Computed values

| Compound | Case | Functional | Remark | Ground-state QTAIM charge of C [e] | Bader charge of C with the core hole (hole charge included) [e] | Bader electron gain ΔN of the adsorbate in response to core ionization (overestimates the transferred charge) |
|---|---|---|---|---|---|---|
| α-cristobalite SiO2(101) with 2.4 OSiMe3 and 2.4 OH per nm² | C atom (in C2H2; bonded to H and C, and to Si of the surface) of reacted C2H2 (turned into C3H5 (with CH3 from the slab, on Si)), coverage 0.61 per nm² | r²SCAN on r²SCAN+rVV10 geometries | one of several forms of this termination; other products may be lower | -0.65 | -1.48 | 0.45 |
| clean Ge(100)-p(2×2) surface with asymmetric dimers | C atom (bonded to 3 H and Al, and to Ge of the surface) of intact adsorbed AlMe3, coverage 0.78 × 10¹⁴ cm⁻² | r²SCAN on r²SCAN+rVV10 geometries | at best metastable, as a reacted form is lower | -0.67 | -1.35 | 0.43 |